Calculated properties

1. bare cubic TaN(100), distorted, surface Ta atom (bonded to 5 N, and to C of the adsorbate; 0.5 Å below the adsorbate-free surface's top heavy atom; one of 2 alike) beside reacted InMe3 (split into CH3In (on Ta) and 2 × CH3 (on Ta)), coverage 0.65 per nm²: r²SCAN ΔSCF on r²SCAN+rVV10 geometries (remark: its lab check passed, but had no case like this; the thin slab distorts; the surface is metastable, as it has a lower form; the slab is probably too thin, so it may be 0.4 eV off; other products may be lower) ΔEB(Ta 4f7/2) relative to the substrate line -0.17 eV, Ta 4f7/2 CLS in the initial-state approximation, relative to the substrate peak -0.26 eV, Ta 4f7/2 final-state shift vs. the substrate line 0.09 eV
2. low quartz (SiO₂), Oᵢ defect, charge -2, C1 symmetry, atom: the defect's O, with 2 Si as neighbours: r²SCAN on-site force constant along the stiffest axis (all other atoms fixed) 32.6 eV/Å², intermediate principal value of the onsite force-constant tensor Φii (all other atoms clamped) 27.2 eV/Å², minimum principal value of the onsite force-constant tensor Φii (all other atoms clamped) 5.79 eV/Å²
3. the reaction Zn(C2H5)2F* → Zn(C2H5)F* + C2H5* on Mo(110): harmonic transition-state theory on optB88-vdW//rev-vdW-DF2 (remark: the same calculation in rev-vdW-DF2 missed its lab check on barriers; only an estimate, as no saddle converged) lg(k_rev/s⁻¹) at 300 °C, site-normalised, unit coverages 7.7
4. (2×1)-reconstructed Si(100) carrying one H on every dimer atom, etch step H2O2(g) → H2O (near the surface, with no covalent bond to it) + O (on the site's own Si and its neighbour Si), with the surface's Si-Si parted (the first reaction of H2O2 near the Si-H end group's bond of (*Si)2(*SiH)SiH), 1.18 nm² cell: RPBE//r²SCAN+rVV10 (remark: not checked against measurements) reactant adsorption energy before reaction (negative means binding) 0.15 eV, energy of reaction, separated reactants to product -4.52 eV
5. m-HfO₂ (011) slab in vacuum (P21/c, 8 cation layers), with 3 NH3 taken up on each face per 37 Å² cell: PBEsol on r²SCAN+rVV10 geometries (remark: not checked against measurements) γ_surf (mean of both faces, relative to the crystal and free NH3 at 0 K) 0.24 J/m2, ΔE vs. bulk m-phase (P21/c) and free NH₃ at 0 K 70.9 meV per cation, binding energy per adsorbed NH₃ relative to the pristine film (negative for favorable binding) -1.078 eV
6. gas-phase dissociative ionization e⁻ + SnMe(NMe2)2 → SnMe(NMe2)⁺ + NMe2 + 2 e⁻: B2GP-PLYP-D3(BJ)//ωB97X-D3(BJ) (remark: not checked against measurements) thermodynamic energy threshold E_thr at 0 K 8.53 eV
7. one magnesium atom on an unsupported 1T-phase HfS₂ monolayer with one sulfur vacancy on the upper side: RPBE on r²SCAN+rVV10 geometries (remark: the same calculation in r2SCAN+rVV10 missed its lab check) binding strength at the deepest site, measured from the isolated atom (positive if bound) 1.16 eV, energy change from an adatom on the pristine sheet to the most stable site -0.21 eV
8. hexagonal GaN, Tiᵢ defect, charge +1, spin 3/2, about C3v symmetry, nucleus: Ga with 4 N at 1.94 to 1.95 Å, 5.63 Å from the atom with the most spin, mean of 3 alike: HSE (remark: the ground state is unsure) ⁶⁹Ga quadrupole coupling constant 2.38 MHz, EFG asymmetry parameter η 0.71, integrated spin magnetization in the atom's Voronoi volume 0.001 electrons
9. gas-phase dissociation GaF3(py)⁺ (in loosely held pieces) → GaF3⁺ + pyridine, py: pyridine: ωB97M-V//ωB97X-D3(BJ) (remark: not checked against measurements) dissociation energy at 0 K 4.99 eV
10. wurtzite ZnO, Be_Zn defect, neutral, 1e20 defects/cm³: r²SCAN + T-matrix and Boltzmann transport (remark: this method missed its lab check) avg. phonon-defect scattering rate (ΔIFC only, f = 1.5 THz) 1.5 ns⁻¹, avg. phonon-defect scattering rate (ΔIFC only, f = 2 THz) 3.7 ns⁻¹, avg. phonon-defect scattering rate (ΔIFC only, f = 3 THz) 26 ns⁻¹, avg. phonon-defect scattering rate (ΔIFC only, f = 4 THz) 40 ns⁻¹
11. gas-phase dissociative ionization e⁻ + Mn(EtCp) → Mn + EtCp⁺ + 2 e⁻: PBE0-D3(BJ)//ωB97X-D3(BJ) (remark: not checked against measurements; a ground state's spin is unsure) thermodynamic energy threshold E_thr at 0 K 10.31 eV
12. H-covered Si(111), neutral Sb atom on Si's site, 1.15 nm² cell: r²SCAN+rVV10 (remark: this method missed its lab check) segregation energy from the eighth atomic layer to the top atomic layer (negative if favourable) 0.47 eV, segregation energy from the eighth atomic layer to the second atomic layer (negative if favourable) 0.12 eV, segregation energy from the eighth atomic layer to the third atomic layer (negative if favourable) 0.03 eV, segregation energy from the eighth atomic layer to the fourth atomic layer (negative if favourable) 0.02 eV, segregation energy from the eighth atomic layer to the top atomic layer, with that site's H gone to the gas as ½ H2 (negative if favourable) -0.94 eV
13. in-layer Pt interstitial defect in free-standing ML 2H-MoS₂: HSE (remark: the same atoms are lower as another defect; not checked against measurements) binding energy of the free neutral atom to the sheet (positive if bound) -2.31 eV
14. the aqueous conversion of [La(C2H6O7P2)(H2O)6]⁺ (square antiprismatic, singlet, ligand bound by 2 phosphoryl O, protonated at alcohol O and phosphoryl O ×2) to [La(C2H6O7P2)(H2O)5]⁺ (dodecahedral, singlet, ligand bound by 1 alcohol OH and 2 phosphoryl O, protonated at coordinated alcohol O and phosphoryl O ×2), balanced by liquid water; ligand, in any protonation state: 1-hydroxyethane-1,1-diphosphonate: PBE0-D3(BJ)/SMD//B3LYP-D4 with no outer waters (remark: not checked against measurements) standard ΔG at 25 °C 7.6 kJ/mol
15. Os2Al3 (space group I4/mmm), antisite disorder, long-range order parameter 0.00, where 1 is ordered and 0 random, begun with parallel moments, atoms at rest, averaged over directions: LDA + Kubo-Greenwood on PBEsol geometries (remark: not checked against measurements; the lattice partly rebuilt itself on relaxing; a cell changed shape, which a film might not allow) residual resistivity ρ_↑ of the spin channel parallel to the initial magnetic moments 550 uOhm cm, residual resistivity ρ_↓ of the spin channel antiparallel to the initial magnetic moments 550 uOhm cm
16. wurtzite-structure GaN containing 8.33 at.% zinc and 8.33 at.% titanium relative to total cations, stress-free, one quasi-random Ga40Zn4Ti4N48 cell, uniform polarization reversal through the layered hexagonal structure: LDA (remark: not checked against measurements) ferroelectric switching barrier 365.6 meV per formula unit, energy offset of the reversed-polarization state from the starting state, without dopant migration 1.3 meV per formula unit, half of the polarisation reversal 2P_s along the c-axis 134.2 μC cm⁻²